Computed values

r2SCAN+rVV10 predicts that CoPt2Pd (space group P4/mmm) has a cell volume per atom of 14.0 Å³/atom.
DFT (PBEsol) predicts that Zn2Al (space group P-3m1) (remark: doubtful: the k-mesh, or the interpolation on it, may be too coarse) has a DOS within ~0.2 eV of EF of 0.227 states/eV per atom.
HISS gives Cu2AlBS4 (space group I-4, No. 82) (-0.8% (001) biaxial strain) a theoretical bandgap energy of 3.54 eV.
DFT (PBEsol) gives ordered AlP0.6As0.4 (space group Cm, No. 8) (under 2 GPa pressure) a cell length a of 12.91 Å, a unit-cell parameter b of 3.895 Å, a length of lattice vector c of 9.536 Å, a volumetric mass density of 3.005 g cm⁻³, a ⟨dNN⟩ of 2.366 Å and an average distance from the Al site to its 4 nearest neighbors of 2.385 Å.
SevenNet-l3i5 (machine-learned potential) predicts that ordered WTiGe1.5Si2.5 (space group P4mm, No. 99) (remark: without LO-TO splitting) has a maximum zone-center phonon frequency (no LO-TO splitting) of 423 cm^-1.
hybrid DFT (HSE06) gives Ti6Nb4CoPd (space group I4/mmm, No. 139) (+0.5% (110) biaxial strain) a theoretical bandgap energy of 0.00 eV.
r2SCAN+D3(BJ) predicts that KNaYScSe4 (space group P2/m, No. 10) (remark: without LO-TO splitting) has a maximum zone-center phonon frequency (no LO-TO splitting) of 255 cm^-1.
DFT (PBEsol) predicts that Ti2BTe (space group R-3m, No. 166) has a lowest q = 0 optical phonon frequency ν_opt (minus sign if imaginary) of 144.2 cm^-1, a phonon-limited basal-plane resistivity at 300 K of 26.48 μΩ·cm, a phonon resistivity ρph parallel to c at T = 300 K of 122.2 μΩ·cm, an e-ph coupling constant of 0.476 and an electron mean free path λ (300 K) of 3.869 nm.